Simulation summary

alpha-cristobalite gallium phosphate, (011) face, terminated by 2 O, with O beneath, from the bulk band edges; r²SCAN; ionization energy 9.45 eV
NiO$_{6}$RuSr in C2, No. 5, (11-1) face, terminated by 1.5 O (out of 2 O), with Ru beneath, from the bulk band edges; r2SCAN+U; ionization energy 5.66 eV
Fe2O2(TeO3) in P21/c, (10-1) surface, ending in O over O and Fe, from the bulk band edges; r2SCAN+U; ionization energy 6.81 eV
Ba$_{2}$Bi$_{2}$Zn in Ibam, No. 72, (010) face, Ba-terminated, with Bi beneath, from the bulk band edges; r2SCAN+rVV10; ionization energy 2.98 eV
vanadium pentafluoride in Pnma, No. 62, (001) face, F-terminated, with F and 2 F beneath, from the bulk band edges; HSE06; ionization energy 11.75 eV
Hf3SiO8 in I-42m, (112) surface, ending in 3 O over O and Hf3Si, from the bulk band edges; HSE06; ionization energy 9.39 eV
ordered Mg$_{0.25}$Cd$_{0.75}$Te in P-43m, No. 215, (210) face, terminated by a half-occupied layer of Cd, with a half-occupied layer of Te, Mg (out of MgCd) and 2 Te beneath, from the bulk band edges; r2SCAN+rVV10; ionization energy 5.44 eV
C$_{14}$H$_{9}$CuNO$_{5}$ in P2$_{1}$, No. 4, (10-1) face, CuO$_{2}$H$_{2}$-terminated, with C$_{2}$H beneath, from the bulk band edges; r2SCAN+rVV10; ionization energy 5.96 eV
AsRuTe in P2$_{1}$/c, No. 14, (010) face, As-terminated, with Te beneath, from the bulk band edges; HSE06; ionization energy 5.59 eV
MnO$_{8}$Si$_{2}$Sr$_{3}$ in P-3m1, No. 164, (11-20) face, terminated by 2 O, with Sr$_{3}$MnSi$_{2}$O$_{4}$ beneath, from the bulk band edges; r2SCAN+U; ionization energy 5.36 eV
ordered Ba$_{0.5}$Ca$_{0.5}$Fe$_{2}$O$_{4}$ in P-31m, No. 162, (0001) face, terminated by a half-occupied layer of Ca, with 3 O beneath, from the bulk band edges; r2SCAN+U; ionization energy 4.17 eV
BaAl(BO3)F2 in P-62c, (10-10) surface, ending in half a plane of Ba over O, from the bulk band edges; r²SCAN; ionization energy 6.23 eV
CsKMo$_{3}$O$_{10}$ in P-1, No. 2, (011) face, O-terminated, with O and CsO beneath, from the bulk band edges; r²SCAN; ionization energy 7.25 eV
Rb$_{3}$NpO$_{4}$(OH)$_{2}$·H$_{2}$O in P2$_{1}$/c, No. 14, (010) face, OH-terminated, with RbH beneath, from the bulk band edges; r²SCAN; ionization energy 5.15 eV
SrLa2RhO6 in P21/c, (001) surface, ending in O over O and SrRh, from the bulk band edges; HSE06; ionization energy 3.87 eV
Ba$_{3}$Ca$_{2}$SrTe$_{6}$ in C2/m, No. 12, (512) face, terminated by BaCaTe2 (out of Ba3Ca2SrTe6), with Ba3Ca2SrTe6 beneath, from the bulk band edges; r2SCAN+rVV10; ionization energy 4.55 eV